Simulation summary

| crystal | symmetry | case | theory | remark | result |
|---|---|---|---|---|---|
| RuNi6Cu | P4/mmm | neutral Ni-on-Ru antisite, 32-atom cell, from the pure elements | vdW-DF2 | doubtful: it includes the strain energy of another functional's geometry | formation energy -0.8 eV |
| CoZnSb | F-43m | neutral Co-site vacancy (V_Co), 24-atom cell, from the pure elements | DFT (r2SCAN) | - | formation energy -0.1 eV |
| YAlCO | R-3m | - | DFT (PBEsol) | - | hole mass (harmonic mean over directions) 0.403 m_e; shear modulus (Hill average) 108.2 GPa; Young's modulus (Hill average) 265.6 GPa; elastic constant C11 311.0 GPa; elastic constant C12 76.96 GPa |
| Ta4WC2N3 | Cm | neutral Ta-site vacancy (V_Ta) (next to 3 C and 3 N), 30-atom cell | optPBE-vdW | - | density of states within about 0.4 eV of the Fermi level 0.313 states/eV per atom |
| Rb2K2BeAs2 | R-3m | (11-20) surface, 14.2 Å film | DFT (r2SCAN) | - | electron affinity 2.0 eV |
| Sr2IrNi | R3m | neutral Sr self-interstitial (Sr_i), 28-atom cell | DFT (PBEsol) | - | density of states within about 0.4 eV of the Fermi level 1.046 states/eV per atom |
| TiMoC2(10-10) | R-3m | 5.3 Å film | DFT (r2SCAN) | - | work function 4.2 eV |
| Co4InSe8 | F-43m | Sn substituting for In, 1 in 4 | DFT (r2SCAN) | - | density of states within about 0.4 eV of the Fermi level 0.522 states/eV per atom |
| Mo3WSeS7 | Cm | - | MACE-MPA-0+D3(BJ) (machine-learned potential) | - | energy of mixing from Mo3WS8 and Mo3WSe8 in the Imm2 structure 0.874 meV/atom |
| SnZnSSe | P3m1 | - | HISS | - | calculated smallest direct gap 2.029 eV; hole mass (harmonic mean over directions) 0.411 m_e |
| Pd3Cu | P63/mmc | - | DFT-LDA | - | density of states within about 0.2 eV of the Fermi level 1.087 states/eV per atom; shear modulus (Hill average) 59.19 GPa; Young's modulus (Hill average) 162.8 GPa; elastic constant C11 319.0 GPa; elastic constant C12 184.0 GPa; elastic constant C13 151.3 GPa |
| Cs2KIrH6(110) | Fm-3m | 12.4 Å film | SCAN | doubtful: it includes the strain energy of another functional's geometry | surface energy 0.4 J/m² |
| Ba4In2Te3Se5 | P1 | - | DFT (r2SCAN) | - | volume 35 Å³ per atom |
| Nb5Te4 | I4/m | Al-on-Nb substitution (Al_Nb) (7-fold site), 6.67% Al | OFR2 | doubtful: the cells may differ in a second way, such as a distortion that only some of them made, so their differences needn't come from the stated change | density of states within about 0.4 eV of the Fermi level 0.545 states/eV per atom |
| ordered Ga0.25Al0.75Sb | P3m1 | Cd-on-Ga substitution (Cd_Ga), 1 in 4 | DFT (PBEsol) | - | substitution energy 0.6 eV |
| Sc3InAl2N6 | C2/m | neutral N-site vacancy (V_N) (next to 3 Al and 3 Sc), 36-atom cell, from the pure elements | DFT-LDA | doubtful: it includes the strain energy of another functional's geometry | formation energy 4.4 eV |
| Nb2WMo2S10 | Cm | 2D form, 2 layers | rVV10 | - | work function 6.0 eV |
| ScAl3Te6 | R3 | - | DFT (r2SCAN) | - | transverse speed of sound in a polycrystal 2.058 km/s; elastic Debye temperature 224.2 K |
| Nb3W | R-3m | neutral W antisite on the Nb site (W_Nb), 32-atom cell, Nb-rich | PET-MAD-S 1.6 (machine-learned potential) | - | formation energy 0.0 eV |
| AuIn | P63/mmc | - | optB88-vdW | - | density of states within about 0.4 eV of the Fermi level 0.408 states/eV per atom |
| K2PdSe2 | Immm | neutral Se antisite on the Pd site (Se_Pd), 35-atom cell, from the pure elements | hybrid DFT (HSE06) | - | formation energy 1.3 eV |
| TiCo2Al2 | R3m | - | hybrid DFT (HSE06) | doubtful: it includes the strain energy of another functional's geometry | formation energy -0.1 eV per atom |
| Ta3WC4 | C2/m | - | rev-vdW-DF2 | - | density of states within about 0.4 eV of the Fermi level 0.354 states/eV per atom |
| Ti4Ru5Si | P4/mmm | - | SCAN+rVV10 | doubtful: it includes the strain energy of another functional's geometry | formation energy -0.9 eV per atom |
| ordered Mg0.5Cd0.5Te | P1 | Ga-on-Cd substitution (Ga_Cd) (site 1 of 2), 1 in 8 | DFT (PBEsol) | - | substitution energy 1.0 eV |
| FeSb2Se4 | P-1 | - | DFT (r2SCAN) | not the ground state; doubtful: the cell isn't fully relaxed | density of states within about 0.4 eV of the Fermi level 0.110 states/eV per atom; spin polarisation near the Fermi level -87.43 %; largest spin moment on one atom 3.484 μB |
| Cu2In2Sb(100) | C2/m | 8.6 Å film | DFT (r2SCAN) | doubtful: it includes the strain energy of another functional's geometry | surface energy 0.5 J/m² |
| VPd2NiGe2(001) | P21/m | 21.6 Å film | DFT (r2SCAN) | doubtful | net magnetic moment 0.1 μB per atom |
| SrYCr2O8 | I-4m2 | neutral O-site vacancy (V_O) (site 1 of 2), 36-atom cell, from the pure elements | hybrid DFT (HSE06) | doubtful: it includes the strain energy of another functional's geometry | formation energy 2.9 eV |
| EuPdGe3 | I4mm | - | HISS | - | largest spin moment on one atom 6.964 μB |
| ordered Mg2.5Zn0.5In | C2/m | Sn-on-In substitution (Sn_In), 1 in 8 | DFT (PBEsol) | - | density of states within about 0.4 eV of the Fermi level 0.377 states/eV per atom |
| WMoS3Te | Pm | neutral Te antisite on the Mo site (Te_Mo) (next to 5 S and 1 Te), 24-atom cell, from the pure elements | HSE06+D3(BJ) | doubtful: it includes the strain energy of another functional's geometry | formation energy 5.9 eV |